## FePt2Sb (space group I4/mmm), on the lattice of FeRh2Sb
HSE12s results
computed band gap: 0.0 eV

## Ni3SnN (space group Pm-3m), +3% biaxial strain in the (111) plane
vdW-DF3-opt2 results
computed band gap: 0.0 eV

## Al2PAsO8 (space group Cmmm), [001], [100] shear strain component = +3.6%
DD-r2SCANH results
computed band gap: 5.7 eV

## TiTaHfSi6 (space group P2)
PBEsol+DMFT results
computed band gap: 0.0 eV